## BaGeTeO6 (space group P-6c2)
r2SCAN results
rms displacement along one axis at 298 K (Ba): 0.085 Å
rms displacement along one axis at 298 K (Ge): 0.070 Å
rms displacement along one axis at 298 K (Te): 0.066 Å
rms displacement along one axis at 298 K (O): 0.088 Å

## NaNbSe$_2$ (space group P6$_3$/mmc)
r2SCAN results
rms displacement along one axis at 298 K (Na): 0.117 Å
rms displacement along one axis at 298 K (Nb): 0.069 Å
rms displacement along one axis at 298 K (Se): 0.077 Å

## SrSe$_2$O$_5$ (space group P-1)
r2SCAN results
rms displacement along one axis at 298 K (Sr): 0.099 Å
rms displacement along one axis at 298 K (Se): 0.103 Å
rms displacement along one axis at 298 K (O): 0.126 Å

## Mg$_4$V$_2$O$_9$ (space group P-3c1)
r2SCAN results
rms displacement along one axis at 298 K (Mg): 0.077 Å
rms displacement along one axis at 298 K (V): 0.070 Å
rms displacement along one axis at 298 K (O): 0.075 Å

## LaMoO$_4$ (space group C2/c)
r2SCAN+U results
rms displacement along one axis at 298 K (La): 0.072 Å
rms displacement along one axis at 298 K (Mo): 0.066 Å
rms displacement along one axis at 298 K (O): 0.089 Å

## Sc$_2$CrVO$_6$ (space group R3)
r2SCAN+U results
rms displacement along one axis at 298 K (Sc): 0.065 Å
rms displacement along one axis at 298 K (Cr): 0.057 Å
rms displacement along one axis at 298 K (V): 0.058 Å
rms displacement along one axis at 298 K (O): 0.071 Å

## NaTiF$_4$ (space group Pbcn)
r2SCAN+U results
rms displacement along one axis at 298 K (Na): 0.133 Å
rms displacement along one axis at 298 K (Ti): 0.087 Å
rms displacement along one axis at 298 K (F): 0.124 Å

## BaCuAs (space group P6$_3$/mmc)
r2SCAN+rVV10 results
rms displacement along one axis at 298 K (Ba): 0.095 Å
rms displacement along one axis at 298 K (Cu): 0.101 Å
rms displacement along one axis at 298 K (As): 0.089 Å

## orthorhombic NdGaO$_3$
r2SCAN results
rms displacement along one axis at 298 K (Nd): 0.067 Å
rms displacement along one axis at 298 K (Ga): 0.059 Å
rms displacement along one axis at 298 K (O): 0.075 Å

## AgZnCr$_4$S$_8$ (space group F-43m)
r2SCAN results
rms displacement along one axis at 298 K (Ag): 0.105 Å
rms displacement along one axis at 298 K (Zn): 0.098 Å
rms displacement along one axis at 298 K (Cr): 0.087 Å
rms displacement along one axis at 298 K (S): 0.088 Å

## Cu$_2$In$_2$SeS$_3$ (space group C2)
r2SCAN results
rms displacement along one axis at 298 K (Cu): 0.132 Å
rms displacement along one axis at 298 K (In): 0.105 Å
rms displacement along one axis at 298 K (Se): 0.100 Å
rms displacement along one axis at 298 K (S): 0.100 Å

## argentojarosite (AgFe$_3$(SO$_4$)$_2$(OH)$_6$)
r2SCAN+U results
rms displacement along one axis at 298 K (Ag): 0.187 Å
rms displacement along one axis at 298 K (Fe): 0.082 Å
rms displacement along one axis at 298 K (H): 0.158 Å
rms displacement along one axis at 298 K (S): 0.082 Å
rms displacement along one axis at 298 K (O): 0.106 Å

## CsUO$_3$Cl (space group P2$_1$/m)
r2SCAN results
rms displacement along one axis at 298 K (Cs): 0.151 Å
rms displacement along one axis at 298 K (U): 0.101 Å
rms displacement along one axis at 298 K (O): 0.142 Å
rms displacement along one axis at 298 K (Cl): 0.146 Å

## CuInSiTe$_4$ (space group I-4)
r2SCAN+rVV10 results
rms displacement along one axis at 298 K (Cu): 0.134 Å
rms displacement along one axis at 298 K (In): 0.120 Å
rms displacement along one axis at 298 K (Si): 0.113 Å
rms displacement along one axis at 298 K (Te): 0.116 Å

## SrCaGe (space group Pnma)
r2SCAN results
rms displacement along one axis at 298 K (Sr): 0.120 Å
rms displacement along one axis at 298 K (Ca): 0.109 Å
rms displacement along one axis at 298 K (Ge): 0.105 Å

## La3Pd4Ge4 (space group Immm)
r2SCAN results
rms displacement along one axis at 298 K (La): 0.094 Å
rms displacement along one axis at 298 K (Pd): 0.105 Å
rms displacement along one axis at 298 K (Ge): 0.098 Å